Simulation summary

[DFT-HSE06] SrMg2Pd (Cmcm, #63), lanthanum-for-strontium substitution (La(Sr)), 1 out of 8: substitution energy = -0.31 eV